Simulation summary

According to PET-MAD-S 1.6 (machine-learned potential), orthorhombic AuClCs₂ (Cmcm) has a formation enthalpy of -1.28 eV/atom. According to SevenNet-l3i5 (machine-learned potential), monoclinic GaInN₄Sc₂ (Pm) has a formation enthalpy of -0.91 eV/atom. According to RPA@r²SCAN, cubic CuPdSnZr (F4̄3m) has a formation enthalpy of -0.57 eV/atom. At the r²SCAN+D3(BJ) level, trigonal AgGa₂Pd₂Sc (P3̄m1) shows a formation enthalpy of -0.64 eV/atom. According to RPA@r²SCAN, cubic Ru₃Ta (Pm3̄m) has a formation enthalpy of -0.20 eV/atom. According to OFR2, tetragonal Al₃PdPt₂ (P4/mmm) has a formation enthalpy of -0.91 eV/atom. At the BEEF-vdW level, cubic ordered Hf₀.₅Zr₀.₅Ta₂ (F4̄3m) shows a formation enthalpy of 0.10 eV/atom. At the DFT (PBEsol) level, Sr2La2Ag2SeS5 (Cm) shows a formation enthalpy of -1.63 eV/atom. According to hybrid DFT (HSE06), trigonal C₆MoSi₄V (P3m1) has a formation enthalpy of 0.03 eV/atom. According to TM, hexagonal IrMgP (P6̄m2) has a formation enthalpy of -0.42 eV/atom. At the SOGGA level, Ti4TaNbMo6 (Cm) shows a formation enthalpy of -0.12 eV/atom. At the DFT (r2SCAN) level, trigonal Al₃CuY₂ (P3m1) shows a formation enthalpy of -0.49 eV/atom.